Calculated properties

the reaction cyclo[C(CHCH)CHCHCHCHCH]* + O* → cyclo[C(CHC)CHCHCHCHCH]* + OH* on Ru(0001) by RPBE//rev-vdW-DF2 (remark: not checked against measurements) → reaction energy with each species adsorbed separately 0.44 eV
substrate-free HfO$_{2}$ film 6 cation layers thick, cut parallel to the (100) plane of the non-polar Pbcn crystal, orientation given for a 4.9 × 5.7 × 5.2 Å bulk cell, each surface carrying 2 adsorbed H$_{2}$O per 30 Å² by r2SCAN+rVV10 (remark: not checked against measurements) → total energy referenced to the bulk monoclinic (P21/c) crystal and isolated H$_{2}$O molecules at T = 0 K 112.0 meV per cation, E(parent bulk) − E(monoclinic P21/c bulk) 120.4 meV per cation
uptake of one H$_{2}$O molecule by [NbO(C$_{2}$H$_{3}$O$_{2}$)(OH)$_{2}$(H$_{2}$O)](aq) yielding [NbO(C$_{2}$H$_{3}$O$_{2}$)(OH)$_{3}$(H$_{2}$O)]⁻(aq) plus H⁺(aq), ligand, in any protonation state: acetate by PBE0-D3(BJ)/SMD//B3LYP-D4 with 12 explicit outer waters (remark: the same calculation in ωB97M-V/SMD missed its lab check; the method's mean absolute error on like measurements is 2.2 log units) → acid dissociation exponent at 25 °C 1.9
gaseous BiH, name: bismuth monohydride by ωB97M-V//ωB97X-D3(BJ) (remark: not checked against measurements) → vertical ionization energy 8.01 eV, electron affinity (vertical) 1.26 eV, EA (adiabatic) 1.27 eV, first VDE of the corresponding monoanion 1.27 eV
two-atom system of uncharged Ar and Xe in free space, zero of energy at infinitely separated atoms, lowest electronic state obtained by scalar-relativistic MP2 (remark: the same calculation in r2SCAN missed its lab check on noble gases' repulsion below 80 eV) → pair potential V(r) at r = 0.9 Å 272.7 eV, pair potential V(r) at r = 1 Å 190.9 eV, pair potential V(r) at r = 1.1 Å 135.3 eV, pair potential V(r) at r = 1.2 Å 95.93 eV, pair potential V(r) at r = 1.3 Å 67.80 eV, pair potential V(r) at r = 1.4 Å 48.82 eV
third transition state in the aqueous cleavage of the Si-Ge bond of Si(GeH3)(OH)2-GeH3 (a cluster model of SiGe) by HF2⁻ with NH4⁺, 3 further explicit waters, etchant at 1 mol/L, its parts already together, associative path; at this point: 3 H transfers by B3LYP-D4/C-PCM → internuclear distance of the scissile Si–Ge bond to the leaving group 4.081 angstrom, modulus of the imaginary frequency ω$_{i}$ 1322 cm-1
aqueous cleavage of the Si-B bond of Si(OH)3-BH3⁻ (a cluster model of boron-doped silicon) by OH⁻, 3 further explicit waters, etchant at 1 mol/L, an alternative to the lowest path found, dissociative path by ωB97M-V/C-PCM//B3LYP-D4 (remark: this method missed its lab check; continuum solvation is poor at so high a charge) → Gibbs free energy barrier at 25 °C (largest rise from the reactants or any preceding minimum) 163.1 kJ mol⁻¹
beta-SiC, nickel replacing carbon, BTE-RTA, T = 300 K, n$_{def}$ = 1 × 10^20 cm^-3, charge q = +2, Ni relaxed into a vacancy–Ni_i-like complex, phonon–electron scattering omitted by HSE06 (partly with r2SCAN force constants) + T-matrix and Boltzmann transport (remark: the same calculation in r2SCAN missed its lab check on dopants that give free carriers; the defect's scattering is probably a little low; may not be converged in the phonon mesh; from a small supercell, whose images affect the defect strongly) → phonon frequency at 50% thermal conductivity accumulation 1.9 THz, cutoff phonon mean free path for 50% accumulation of κ$_{lat}$ 3700 nm
AlCpCl adsorbed on Al-terminated θ-CuAl2(001) by r2SCAN+rVV10//rev-vdW-DF2 (remark: the same calculation in rev-vdW-DF2 missed its lab check) → ΔE$_{form}$ (ref. Al(s), CH$_{4}$(g), HCl(g), H$_{2}$(g)) 4.36 eV
ZnInGaO$_{4}$ in R3m, silicon replacing gallium, ordered structure, charge state +1, phonon-carrier scattering neglected, defect concentration 1×10²⁰ cm⁻³, directionally averaged by PBEsol (partly with r2SCAN force constants) + T-matrix and Boltzmann transport (remark: the same calculation in r2SCAN missed its lab check on dopants that give free carriers; the defect's scattering is probably a little low; the real, disordered material conducts heat much less well; probably a little high, from the phonon mesh) → relative lowering of the 300 K lattice thermal conductivity 5.2 %, 1/κ$_{defective}$ − 1/κ$_{pristine}$ at 300 K 2.3 m K/kW
a free neutral Rh atom, lowest spin-unrestricted state found by scalar-relativistic MP2 → net number of unpaired spins 1
the reaction NH3* → NH2* + H* on Mo(110) precovered with 1.8 CH2CHCH2 per nm², 1.12 nm² cell by harmonic transition-state theory on RPBE//rev-vdW-DF2 → log10(k$_{f}$/s⁻¹) at 200 °C 5.9, log10(k$_{f}$/s⁻¹) at 300 °C 7.1, log10(k$_{f}$/s⁻¹) at 400 °C 7.8, log10(k$_{rev}$/s⁻¹) at 300 °C, per site at unit coverages -0.7